Calculated properties

Task: estimate the DFT (r2SCAN) result for the tungsten cobalt silicide WCoSi (Imma, orthorhombic).
Answer: bulk modulus 307 GPa

Task: estimate the DFT (r2SCAN) result for intermetallic Cs$_{2}$SrPbSn$_{3}$ (Pmn2$_{1}$, orthorhombic).
Answer: formation energy -0.43 eV/atom

Q: What does DFT (r2SCAN) give for the tungsten cobalt nickel silicide W$_{2}$CoNiSi$_{2}$ (Cmcm, orthorhombic)?
A: The formation energy is -0.38 eV/atom.

Q: What does r²SCAN+rVV10 give for Ir$_{2}$SiS$_{3}$ (P2$_{1}$, monoclinic)?
A: The volume is 15.3 Å³/atom.

Task: estimate the hybrid DFT (HSE06) result for Na2SnSe2S (Cc).
Answer: theoretical band gap 2.22 eV

Task: estimate the r²SCAN+rVV10 result for the chromium iodide CrI$_{2}$ (Pbcn, orthorhombic).
Answer: magnetic moment 1.33 μB/atom

Task: estimate the hybrid DFT (HSE06) result for the strontium oxide SrO (P3m1, trigonal).
Answer: theoretical band gap 0.29 eV
In the lab, SrO (phase not stated) shows a band gap of 5.7 eV (indirect, approximate).

Task: estimate the DFT (r2SCAN) result for La$_{4}$BaSb$_{4}$Se (I4/mmm, tetragonal).
Answer: formation energy -1.68 eV/atom